At the DFT-LDA level, Mo on the Nb site (MoNb) in Cu2 Nb1 (space group #191) (site fraction 1/12) shows a density of states within about 0.4 eV of the Fermi level of 0.394 states/eV per atom.
At the DFT-LDA level, Hg on the Na site (HgNa) in Li1 Na1 Te2 Zn1 (space group #156) (site fraction 1/9) (remark: doubtful) shows a net spin moment of the cell of 0.256 μB and a largest spin moment on one atom of 0.058 μB.